Simulation summary

At the DFT (PBEsol) level, Mg2Hg3Te5 (magnesium mercury telluride) (Imm2, no. 44) (strained +1.5% in shear between [100] and [010]) shows an electron effective mass of 0.04 m_e.
At the DFT (PBEsol) level, MgCdZnO3 (magnesium cadmium zinc oxide) (P3m1, no. 156) shows an electron effective mass of 0.16 m_e.
According to DFT (PBEsol), CdZrO3 (cadmium zirconium oxide) (R3c, no. 161) ((10-10) plane strained biaxially by +1%, remaining dimensions unchanged) has an electron effective mass of 0.40 m_e.
At the DFT-LDA level, Cs2Pt3S2Se2 (Fmm2, no. 42) (remark: doubtful) shows an electron effective mass of 0.95 m_e.
At the DFT-LDA level, MgZnO2 (magnesium zinc oxide) (R3m, no. 160) (biaxially strained by +1.2% in the (0001) plane) shows an electron effective mass of 0.25 m_e.
At the vdW-DF level, Cu4ClI3 (Cm, no. 8) (at a pressure of 1 GPa) shows an electron effective mass of 0.22 m_e.
At the DFT (PBE) level, a sheet of PtS2 (platinum sulfide) (ε_biax = +2% in plane) shows an electron effective mass of 0.41 m_e.
According to DFT (PBEsol), PbSb2O6 (P-31m) (+2.4% biaxial strain in the (10-10) plane, other dimensions held) has an electron effective mass of 0.39 m_e.
According to r2SCAN meta-GGA, K3GaF6 (potassium gallium fluoride) (Fm-3m, no. 225) has an electron effective mass of 0.56 m_e.
According to PW91, Ga2AlN3 (gallium aluminum nitride) (P3m1, no. 156) (+3% strain along [11-20], no Poisson relaxation) has an electron effective mass of 0.18 m_e.
According to rev-vdW-DF2, SnMgS2 (tin magnesium sulfide) (P4mm, no. 99) has an electron effective mass of 0.35 m_e.
According to DFT-LDA, GeSc2TiO6 (R3, no. 146) (biaxially strained by -1% in the (0001) plane) (remark: doubtful) has an electron effective mass of 1.56 m_e.
According to DFT-LDA, Sn2GeSiO8 (P3, no. 143) has an electron effective mass of 0.64 m_e.
At the PBE+D3 level, In2GaAl3N6 (Cm) shows an electron effective mass of 0.19 m_e.
According to GLLB-SC, ferroelectric LiNbO3 (R3c, no. 161) (biaxially strained by +3% in the (11-20) plane) has an electron effective mass of 1.36 m_e.
At the PW91 level, Y2InN3 (yttrium indium nitride) (P-3m1, no. 164) shows an electron effective mass of 0.42 m_e.